Formula, Symmetry, System, Functional, Remark, Result
Mg3GeS2Se2, "Cmmm, orthorhombic", -, LDA, doubtful: it includes the strain energy of another functional's geometry, E_f -1.11 eV atom⁻¹
PtCoNi, "P3m1, trigonal", -, r2SCAN, -, density of states within about 0.2 eV of the Fermi energy 0.981 states/eV per atom; spin polarisation of the electronic states near the Fermi level -66.07 %; largest atomic spin magnetic moment 2.109 μ_B
Ag2BiGaSe4, "P-1, triclinic", P-1-ordered, HSE06, "doubtful: the cells may differ in a second way, such as a distortion that only some of them made, so their differences needn't come from the stated change", computed Eg 1.49 eV
CoAg4Al3, "R3m, rhombohedral", nonmagnetic calculation, N12, -, density of states within about 0.4 eV of the Fermi energy 0.466 states/eV per atom
Al7P2As3Bi2, "R3m, rhombohedral", under biaxial strain of +0.8% in the (0001) plane, SevenNet-0 (machine-learned potential), -, strain-induced change in total energy 0.888 meV/atom; mean in-plane stress (negative in compression) 0.717 GPa
MnAl2SnO6, R3, -, r2SCAN, -, second-order elastic constant C44 92.08 GPa; largest atomic spin magnetic moment 4.314 μ_B; ν (Hill average) 0.276; polycrystalline longitudinal elastic wave velocity vl 7.902 km/s; transverse elastic wave velocity in the polycrystal 4.399 km/s; θD^el 678.0 K
C10H4O2Se4, "P-1, triclinic", -, r²SCAN+rVV10, -, mean atomic volume 13.8 A^3/atom
C5N4, "R3c, rhombohedral", "[1-100], [11-20] shear strain component = +6.75%", HSE06+D3, -, average distance from each atom to its closest neighbor 1.184 angstrom; shortest N–X distance (X in the first shell) 1.147 angstrom; longest N bond length in the first coordination shell 1.148 angstrom
Ga6AlBN4As4, "P1, triclinic", "(001) plane strained biaxially by +3%, remaining dimensions unchanged", LDA, -, computed Eg 0.00 eV
Ni3AgSn2Sb, "Cm, monoclinic", "(100) plane strained biaxially by +3%, remaining dimensions unchanged", MACE-MPA-0 (machine-learned potential), -, strain-induced change in total energy 18.96 meV/atom; mean in-plane stress (negative in compression) 5.247 GPa
NaCdF3, Pm-3m, -, PBEsol, -, G_VRH 18.58 GPa; E_VRH 50.81 GPa; second-order elastic constant C11 127.3 GPa; second-order elastic constant C12 32.24 GPa; second-order elastic constant C44 8.70 GPa
Bi6S2Te7, "C2/m, monoclinic", under biaxial strain of -3% in the (100) plane, GFN1-xTB (tight binding), -, strain-induced change in total energy 6.095 meV/atom; mean in-plane stress (negative in compression) 0.106 GPa
Lu2SiSe, "R-3m, rhombohedral", -, HSE06, -, density of states within about 0.2 eV of the Fermi energy 0.125 states/eV per atom; G_VRH 49.42 GPa; E_VRH 120.0 GPa; second-order elastic constant C11 129.0 GPa; second-order elastic constant C12 36.31 GPa; second-order elastic constant C13 42.42 GPa
Y3ScO6, "R-3, rhombohedral", +1.5% strain applied along the [0001] axis, PBEsol, -, mean atomic volume 13.9 A^3/atom
Ag2PbSnO4, "P-6m2, hexagonal", at a pressure of 9 GPa, r2SCAN, doubtful, computed lowest direct bandgap 0.695 eV
C8H12O4, "P-1, triclinic", at a pressure of 4 GPa, TASK, -, computed Eg 3.85 eV
indium(II) sulfide, -, sheet, r2SCAN, -, average distance from each atom to its closest neighbor 2.527 angstrom; height difference Δz between the highest and lowest atoms 5.141 angstrom; lattice parameter a 3.880 angstrom; mean S-site bond distance (CN = 3) 2.527 angstrom
PtCuO2, "P2/m, monoclinic", keeping the PtAgO2 lattice, vdW-DF2, -, bulk modulus B0 56 GPa
Co3Pt5, "Cmmm, orthorhombic", "collinear AFM, moments changing sign from one (100) plane to the next", r2SCAN, -, crystal density 17.05 g/cm3; average distance from each atom to its closest neighbor 2.654 angstrom
CrSb2O6, "P4_2/mnm, tetragonal", -, PBEsol, -, mean atomic volume 11.6 A^3/atom
Sr8Ir4Fe3Co, "R3m, rhombohedral", -, SevenNet-0 (machine-learned potential), without LO-TO splitting, ω_max(Γ) 197 cm⁻¹
MgAuSn2, "Cmcm, orthorhombic", -, WC, -, density of states within about 0.2 eV of the Fermi energy 0.414 states/eV per atom
Ir8Ge, "I4/mmm, tetragonal", under biaxial strain of +1% in the (110) plane, r2SCAN, -, density of states within about 0.2 eV of the Fermi energy 1.146 states/eV per atom; strain-induced change in total energy 3.152 meV/atom; mean in-plane stress (negative in compression) 3.560 GPa
C12H12S4, P21/c, at 4 GPa, DD-RSH-CAM, -, computed lowest direct bandgap 2.616 eV